First-principles data

Ba$_2$Cu$_2$PuSe$_5$ (C2/m) was studied in r2SCAN+rVV10, where its centre of gravity of the occupied Pu 5f states with respect to the top of the valence band equals -1.56 eV, its Se 4p electron count per atom (filled states) equals 4.9 and its centre of gravity of the occupied Se 4p states with respect to the top of the valence band equals -2.71 eV. K$_2$SrGaBr$_5$ (Cmc2$_1$) was studied in r2SCAN+rVV10, where its centre of gravity of the occupied Br 4p states with respect to the top of the valence band equals -2.51 eV. Within r²SCAN, Cu$_2$HgGeTeS$_3$ (Cm) is found to have a centre of gravity of the occupied S 3p states with respect to the top of the valence band of -4.11 eV. Within r²SCAN, Cu$_2$GeS$_3$ (copper germanium sulfide) (Fdd2) is found to have a centre of gravity of the occupied S 3p states with respect to the top of the valence band of -4.69 eV. Within r2SCAN+rVV10, Nb$_4$Te$_{17}$I$_4$ (C2/c) is found to have a centre of gravity of the occupied I 5p states with respect to the top of the valence band of -1.63 eV. Within r²SCAN, LiCuPa$_2$S$_5$ (Cmc2$_1$) is found to have a centre of gravity of the occupied S 3p states with respect to the top of the valence band of -3.70 eV. Within r²SCAN, Cu4NiSi2S7 (P1) is found to have a centre of gravity of the occupied S 3p states with respect to the top of the valence band of -4.54 eV. Within r2SCAN+rVV10, Tl$_3$IBr$_2$ (P$\bar{3}$m1) is found to have a centre of gravity of the occupied Br 4p states with respect to the top of the valence band of -2.16 eV. ordered GeSe$_{0.25}$S$_{0.75}$ (Pm) was studied in r2SCAN+rVV10, where its centre of gravity of the occupied S 3p states with respect to the top of the valence band equals -3.68 eV. Within r2SCAN+rVV10, BaSr$_2$SnSe$_4$ (Imma) is found to have a centre of gravity of the occupied Se 4p states with respect to the top of the valence band of -1.61 eV. CuAl$_2$Te$_3$I (Cm) was studied in r2SCAN+rVV10, where its centre of gravity of the occupied Te 5p states with respect to the top of the valence band equals -3.15 eV, its I 5p electron count per atom (filled states) equals 5.3 and its centre of gravity of the occupied I 5p states with respect to the top of the valence band equals -3.34 eV. Within r2SCAN+U, RbNaNpCl$_6$ (P$\bar{3}$1c) is found to have a centre of gravity of the occupied Cl 3p states with respect to the top of the valence band of -1.43 eV. Within r2SCAN+rVV10, CsNiThSe$_3$ (P$\bar{1}$) is found to have a centre of gravity of the occupied Th 5f states with respect to the top of the valence band of -1.98 eV, a Se 4p electron count per atom (filled states) of 4.7 and a centre of gravity of the occupied Se 4p states with respect to the top of the valence band of -2.93 eV. Within r2SCAN+rVV10, Rb$_3$KW$_2$S$_8$ (P$\bar{3}$m1) is found to have a centre of gravity of the occupied S 3p states with respect to the top of the valence band of -1.71 eV. NaAgSnI$_4$ (Imma) was studied in r2SCAN+rVV10, where its centre of gravity of the occupied I 5p states with respect to the top of the valence band equals -2.05 eV. NaBaLaCl$_6$ (P$\bar{3}$1c) was studied in r2SCAN+rVV10, where its centre of gravity of the occupied Cl 3p states with respect to the top of the valence band equals -0.77 eV. Within r2SCAN+rVV10, Ca$_3$GdSb$_3$ (Cc) is found to have a centre of gravity of the occupied Sb 5p states with respect to the top of the valence band of -1.96 eV. Cs$_2$RbScCl$_6$ (Fm$\bar{3}$m) was studied in r2SCAN+rVV10, where its centre of gravity of the occupied Cl 3p states with respect to the top of the valence band equals -1.01 eV. BaMnCm$_2$S$_5$ (I4/mcm) was studied in r²SCAN, where its mean energy of filled Cm 5f states referenced to the top of the valence band equals -2.84 eV, its S 3p electron count per atom (filled states) equals 4.9 and its centre of gravity of the occupied S 3p states with respect to the top of the valence band equals -2.53 eV. KSn2I5 (I4/mcm) was studied in r2SCAN+rVV10, where its centre of gravity of the occupied I 5p states with respect to the top of the valence band equals -1.62 eV. Within r2SCAN+rVV10, CsGdTe$_2$ (R$\bar{3}$m) is found to have a centre of gravity of the occupied Te 5s states with respect to the top of the valence band of -10.08 eV, a Te 5p electron count per atom (filled states) of 4.8 and a centre of gravity of the occupied Te 5p states with respect to the top of the valence band of -1.52 eV. TlPd$_2$S$_3$ (P$\bar{3}$m1) was studied in r²SCAN, where its centre of gravity of the occupied S 3p states with respect to the top of the valence band equals -3.14 eV. Ag$_3$In$_2$GaSe$_6$ (C2) was studied in r2SCAN+rVV10, where its centre of gravity of the occupied Ga 4s states with respect to the top of the valence band equals -7.62 eV, its Ga 4p electron count per atom (filled states) equals 1.7, its Se 4p electron count per atom (filled states) equals 4.6 and its centre of gravity of the occupied Se 4p states with respect to the top of the valence band equals -2.89 eV. Cu$_2$MgSnTe$_4$ (Pmn2$_1$) was studied in r2SCAN+rVV10, where its centre of gravity of the occupied Te 5s states with respect to the top of the valence band equals -11.68 eV, its Te 5p electron count per atom (filled states) equals 4.7 and its centre of gravity of the occupied Te 5p states with respect to the top of the valence band equals -3.14 eV.